Calculated properties

* BiMnSnO5 (C2/m): PBE+U net moment 0.2 μB/atom
* ordered SnS1.75Se0.25 (R3m), +1.2% biaxial strain parallel to (0001): PBEsol volume 24 Å³/atom
* Ti2SiGe (P-6m2), -2.4% biaxial strain in the (0001) plane: PBEsol strain normal to the (0001) plane 2.989 %
* delafossite silver aluminate (R-3m): PBEsol+U+D3 mean electron mass 0.49 m_e
* ordered SnS0.5Se0.5, sheet: WC electron affinity 3.4 eV
* IGZO (R3m): PBE0 calculated band gap 3.6 eV; vs measured: InGaZnO4 (phase not stated): band gap 3.4 eV
* Pb2F2ClBr (P4mm), -3% uniaxial strain along [100]: PET-MAD-S 1.6 (machine-learned potential) volume 21 Å³/atom
* WTaSe4 (C2/m), [001] axis strained uniaxially by +1%: PBE+D3(BJ) (remark: doubtful: the cell may not be fully relaxed) longest distance from Ta to its first shell of neighbours 2.595 Å
* ordered Si0.5Ge0.5 (P-3m1): PBEsol volume 21 Å³/atom
* wurtzite gallium nitride (P6_3mc), +1% biaxial strain parallel to (0001): HSE06+D3(BJ) calculated band gap 2.9 eV; vs measured: unstrained GaN (2H, P63mc): band gap 3.39 eV (direct)
* PdPt2Ni (Pmmm): PBE lattice constant a 2.748 Å, lattice constant b 3.807 Å, lattice constant c 5.535 Å, density 15.92 g/cm³, mean distance to the nearest neighbour 2.686 Å, shortest distance from Pd to its first shell of neighbours 2.748 Å
* ordered InGa0.5Al0.5S3 (P-6m2), at 0.5 gigapascals: PET-MAD-S 1.6 (machine-learned potential) volume 21 Å³/atom